Simulation summary

[r2SCAN+rVV10] Zr3STe5 (P3m1, trigonal): N(E) within ~0.2 eV of EF = 0.199 states/eV per atom, arithmetic mean of the Voigt and Reuss shear moduli = 19.85 GPa, E_VRH = 48.29 GPa, C11 = 81.60 GPa, C12 = 17.43 GPa, C13 = 10.71 GPa